DFT results

Task: estimate the PBEsol result for a neutral vanadium vacancy defect (Va$_\text{V}$) in rutile VO$_2$ (24-site supercell) (remark: doubtful).
Answer: net spin moment of the cell 0.995 μB

Q: What does optB86b-vdW give for a neutral arsenic vacancy defect (v$_\text{As}$) (site 5 of 6) in trigonal GaAlAs$_2$ [P3m1, trigonal] (36-site supercell) (remark: doubtful)?
A: The net spin moment of the cell is 0.306 μB and the largest spin moment on one atom is 0.034 μB.

Task: estimate the PBEsol result for oxygen-site nitrogen (N$_\text{O}$) in rhombohedral MnO [R$\bar{3}$m, rhombohedral] (sublattice concentration 1/14) (remark: doubtful).
Answer: net spin moment of the cell 0.004 μB and largest spin moment on one atom 3.855 μB

Task: estimate the PBEsol result for a neutral fluorine vacancy defect (Va$_\text{F}$) in tetragonal VF$_2$ [P4$_2$/mnm, tetragonal] (biaxially strained by +0.5% in the (001) plane, cell of 24 atoms).
Answer: net spin moment of the cell 24.93 μB and largest spin moment on one atom 2.797 μB

Task: estimate the PBE result for the neutral lithium interstitial (Li$_\text{i}$) in rhombohedral NiO [R$\bar{3}$m, rhombohedral] (28-site supercell) (remark: doubtful: the moment doesn't fit the electron count, so bands are partly filled on this k-mesh).
Answer: net spin moment of the cell 0.794 μB and largest spin moment on one atom 1.341 μB

Task: estimate the LDA result for In substituting for Si in MgZnSiO4 [Imma] (1 in 8) (remark: doubtful).
Answer: net spin moment of the cell 0.006 μB and largest spin moment on one atom 0.000 μB

Q: What does PBEsol give for arsenic-site tin (Sn$_\text{As}$) (site 5 of 5) in trigonal Ga$_3$Al$_3$PAs$_5$ [P3m1, trigonal] (with 6.67% tin) (remark: doubtful: the moment doesn't fit the electron count, so bands are partly filled on this k-mesh)?
A: The net spin moment of the cell is 0.555 μB and the largest spin moment on one atom is 0.161 μB.

Task: estimate the PBEsol result for monoclinic Si$_6$CN$_7$ [Pm, monoclinic] (far configuration).
Answer: net spin moment of the cell 2 μB, largest spin moment on one atom 0.348 μB and interaction energy of the pair (negative for attraction) -0.055 eV

Task: estimate the r2SCAN result for a neutral Li vacancy in LiMnNbO4 [P4322] (28-atom cell).
Answer: net spin moment of the cell 19 μB and largest spin moment on one atom 4.362 μB

Q: What does PBE+D4 give for a neutral Sb interstitial in In2Al3As4Sb [Cm] (30-atom cell) (remark: doubtful: the moment doesn't fit the electron count, so bands are partly filled on this k-mesh)?
A: The net spin moment of the cell is 0.557 μB and the largest spin moment on one atom is 0.352 μB.

Q: What does WC give for a neutral yttrium vacancy defect (v$_\text{Y}$) in rhombohedral YInN$_2$ [R$\bar{3}$m, rhombohedral] (28-site supercell)?
A: The net spin moment of the cell is 3 μB and the largest spin moment on one atom is 0.280 μB.

Q: What does PBEsol+U+D3(BJ) give for zinc-site silver (Ag$_\text{Zn}$) (site 2 of 2) in rhombohedral MgZnO$_2$ [R3m, rhombohedral] (sublattice concentration 1/8)?
A: The net spin moment of the cell is 0.998 μB and the largest spin moment on one atom is 0.325 μB.

Task: estimate the r2SCAN result for a neutral arsenic vacancy defect (v$_\text{As}$) in orthorhombic Mg$_3$PAs [Pmm2, orthorhombic] (30-site supercell) (remark: doubtful: the moment doesn't fit the electron count, so bands are partly filled on this k-mesh).
Answer: net spin moment of the cell 0.632 μB and largest spin moment on one atom 0.023 μB

Task: estimate the PBE+D3(BJ) result for gallium-site germanium (Ge$_\text{Ga}$) (next to 1 Ga and 3 S) in trigonal InGa$_3$Se$_2$S$_2$ [P3m1, trigonal] (with 8.33% germanium) (remark: doubtful: the moment doesn't fit the electron count, so bands are partly filled on this k-mesh).
Answer: net spin moment of the cell 0.739 μB and largest spin moment on one atom 0.092 μB

Task: estimate the r2SCAN result for a neutral aluminum vacancy defect (v$_\text{Al}$) (site 2 of 3) in monoclinic GaAl$_3$O$_6$ [Cm, monoclinic] (30-site supercell).
Answer: net spin moment of the cell 3 μB and largest spin moment on one atom 0.529 μB

Q: What does r2SCAN give for oxygen-site arsenic (As$_\text{O}$) (site 3 of 8) in triclinic SiO$_2$ [P1, triclinic] (sublattice concentration 1/16)?
A: The net spin moment of the cell is 1 μB and the largest spin moment on one atom is 0.325 μB.

Task: estimate the PBE result for a neutral V-on-Sb antisite in SbVC2 [R3m] (28-atom cell).
Answer: net spin moment of the cell 1.941 μB and largest spin moment on one atom 0.534 μB

Q: What does PW91 give for S substituting for Cl in CsRbCl2 [P4/mmm] (1 in 16)?
A: The net spin moment of the cell is 1 μB and the largest spin moment on one atom is 0.815 μB.

Q: What does r2SCAN+D3(BJ) give for sulfur-site iodine (I$_\text{S}$) (site 3 of 4) in a sheet of Mo$_3$S$_4$Se$_2$ (sublattice concentration 1/12)?
A: The net spin moment of the cell is 1 μB and the largest spin moment on one atom is 0.506 μB.

Task: estimate the BLYP result for a neutral scandium vacancy defect (v$_\text{Sc}$) (site 2 of 2) in rhombohedral Sc$_2$GaAlS$_6$ [R3, rhombohedral] (30-site supercell) (remark: doubtful: the moment doesn't fit the electron count, so bands are partly filled on this k-mesh).
Answer: net spin moment of the cell 1.877 μB and largest spin moment on one atom 0.283 μB

Task: estimate the HSE06 result for a neutral Si vacancy (site 3 of 8) in GeSi2 [Cm] (36-atom cell).
Answer: net spin moment of the cell 0.000 μB and largest spin moment on one atom 0.003 μB

Q: What does r2SCAN give for a neutral Zr vacancy in Li2ZrN2 [P-3m1] (45-atom cell) (remark: doubtful: the moment doesn't fit the electron count, so bands are partly filled on this k-mesh)?
A: The net spin moment of the cell is 3.553 μB and the largest spin moment on one atom is 0.313 μB.

Q: What does PBEsol give for selenium-site arsenic (As$_\text{Se}$) (next to 3 Bi and 3 Sb) in a sheet of GeBiSbSe$_4$ (sublattice concentration 1/16) (remark: doubtful: the moment doesn't fit the electron count, so bands are partly filled on this k-mesh)?
A: The net spin moment of the cell is 0.551 μB and the largest spin moment on one atom is 0.040 μB.

Task: estimate the LDA result for aluminum-site tin (Sn$_\text{Al}$) in rhombohedral ScAlO$_3$ [R3c, rhombohedral] (sublattice concentration 1/8).
Answer: net spin moment of the cell 0.999 μB and largest spin moment on one atom 0.260 μB

Task: estimate the RPBE result for aluminum-site mercury (Hg$_\text{Al}$) in rhombohedral In$_2$GaAlP$_4$ [R3m, rhombohedral] (sublattice concentration 1/4) (remark: doubtful).
Answer: net spin moment of the cell 0.298 μB and largest spin moment on one atom 0.020 μB

Task: estimate the PBEsol result for cobalt-site iron (Fe$_\text{Co}$) in cubic TaNbCo$_4$ [F$\bar{4}$3m, cubic] (sublattice concentration 1/16) (remark: doubtful).
Answer: net spin moment of the cell 4.628 μB and largest spin moment on one atom 1.328 μB

Q: What does PBEsol give for a neutral germanium antisite on the magnesium site (Ge$_\text{Mg}$) in trigonal MgGeN$_2$ [P3m1, trigonal] (36-site supercell) (remark: doubtful)?
A: The net spin moment of the cell is 0.443 μB and the largest spin moment on one atom is 0.025 μB.

Task: estimate the PBEsol result for sulfur-site arsenic (As$_\text{S}$) (site 5 of 5) in trigonal Zn$_6$S$_5$Se [P3m1, trigonal] (sublattice concentration 1/20) (remark: doubtful: the moment doesn't fit the electron count, so bands are partly filled on this k-mesh).
Answer: net spin moment of the cell 0.552 μB and largest spin moment on one atom 0.119 μB

Q: What does PBEsol0 give for Se substituting for I in Na3Cl2I [P-3m1] (1 in 4) (remark: doubtful)?
A: The net spin moment of the cell is 1 μB.

Q: What does r2SCAN+rVV10 give for fluorine-site selenium (Se$_\text{F}$) in orthorhombic PbFCl [Pmmn, orthorhombic] ((100)-oriented, in-plane biaxial strain of -2%, 1 of 8 sites doped)?
A: The net spin moment of the cell is 1 μB and the largest spin moment on one atom is 0.419 μB.

Task: estimate the r2SCAN+rVV10 result for neutral interstitial phosphorus (P$_\text{i}$) in tetragonal AlPS$_2$Se$_2$ [P$\bar{4}$, tetragonal] (24-site supercell) (remark: doubtful).
Answer: net spin moment of the cell 0.331 μB and largest spin moment on one atom 0.055 μB

Q: What does PBE give for Sn substituting for Ga (site 2 of 4) in Ga4As3Sb [R3m] (25% Sn) (remark: doubtful)?
A: The net spin moment of the cell is 0.161 μB and the largest spin moment on one atom is 0.026 μB.